Calculations on CrGe$_{2}$ in I4/mmm (on the lattice of CrSi2) with DFT-HSE06 (remark: without LO-TO splitting) yield a highest zone-center phonon of 378 cm-1.